DFT results

[RPBE + transition-state theory with r²SCAN vibrations] single Si atom adsorbed on the (100) surface (Rh/Si termination) of B20-structured RhSi, unreconstructed surface, lowest-energy termination (remark: the same calculation in r2SCAN missed its lab check on pure metals' adatoms): log10 of the defect diffusion coefficient in cm²/s at 300 °C along the slower of two orthogonal surface directions = -7.1, log10 of the surface mass-transport diffusivity δD (cm³/s) at 100 °C along the slower of two perpendicular surface axes of the stoichiometric crystal = -31.1, log10 of the surface mass-transport diffusivity δD (cm³/s) at 300 °C along the slower of two perpendicular surface axes of the stoichiometric crystal = -23.4, log10 of the surface mass-transport diffusivity δD (cm³/s) at 400 °C along the slower of two perpendicular surface axes of the stoichiometric crystal = -21.2